| compound | space group | method | remark | result |
|---|---|---|---|---|
| rhombohedral RbLaO<sub>2</sub>(10-14) on an orthorhombic Bi<sub>2</sub>S<sub>3</sub>(100) substrate | - | r2SCAN+rVV10 with HSE06 band edges | - | VBO (RbLaO<sub>2</sub> − Bi<sub>2</sub>S<sub>3</sub>) -0.300 eV; CBO (RbLaO<sub>2</sub> − Bi<sub>2</sub>S<sub>3</sub>) 2.82 eV |
| I4/mcm Ta5Ge3(211) on I41/a BaWO4(101) | - | r2SCAN+rVV10 | - | shortest nearest-neighbour distance across the interface 2.04 angstrom; potential step due to the interface dipole 3.29 eV |
| hexagonal LaSeF(0001) on an orthorhombic Cu<sub>2</sub>ZnSiS<sub>4</sub>(010) substrate | - | r2SCAN+rVV10 with HSE06 band edges | - | VBO (LaSeF − Cu<sub>2</sub>ZnSiS<sub>4</sub>) 1.26 eV; CBO (LaSeF − Cu<sub>2</sub>ZnSiS<sub>4</sub>) 1.01 eV |
| WRh | Pmma, no. 51 | r²SCAN | - | magnetic moment 0.0 μB/atom |
| trigonal SnS<sub>2</sub>(0001) grown on α-GaF<sub>3</sub>(0001) | - | r2SCAN+rVV10 | - | separation work 0.0960 J/m^2; shortest nearest-neighbour distance across the interface 2.95 angstrom; potential step due to the interface dipole 0.0259 eV |
| amorphous SiO2/HfO2 with an oxide layer of 75% P and 25% Sr | - | r²SCAN | a learned potential made the glass | ΔV<sub>T</sub> -0.526 V; additional thickness 3.51 angstrom; energy difference ΔE per cation relative to the parent oxide crystal -1.21 eV |
| hexagonal Ta<sub>4</sub>AlC<sub>3</sub>(0001) grown on hexagonal YSF(0001) | - | r2SCAN+rVV10 | - | shortest nearest-neighbour distance across the interface 2.05 angstrom; potential step due to the interface dipole 0.333 eV |
| tetragonal SmSF(001) on a rhombohedral MoS<sub>2</sub>(0001) substrate | - | r2SCAN+rVV10 with HSE06 band edges | 4f levels left out | VBO (SmSF − MoS<sub>2</sub>) -1.52 eV; CBO (SmSF − MoS<sub>2</sub>) -0.894 eV |
| body-centered cubic Na(110) grown on P-Ti<sub>3</sub>AlC(110), fit 3 | - | r2SCAN+rVV10 | - | separation work 1.36 J/m^2; shortest nearest-neighbour distance across the interface 2.50 angstrom; work function of Na minus that of Ti<sub>3</sub>AlC -0.683 eV |
| hexagonal AlN(10-10) on a wurtzite-stannite Cu<sub>2</sub>MgSiS<sub>4</sub>(010) substrate | - | r2SCAN+rVV10 with HSE06 band edges | - | VBO (AlN − Cu<sub>2</sub>MgSiS<sub>4</sub>) -1.28 eV; CBO (AlN − Cu<sub>2</sub>MgSiS<sub>4</sub>) 1.25 eV |
| fcc Cu(111) grown on rhombohedral LiTaO<sub>3</sub>(11-20) | - | r2SCAN+rVV10 | - | shortest nearest-neighbour distance across the interface 1.95 angstrom; potential step due to the interface dipole 0.788 eV |
| BeSn gate on amorphous HfO<sub>2</sub> | - | r²SCAN | a learned potential made the glass; this method failed a lab check: effective work function on HfO₂ | effective work function 3.67 eV |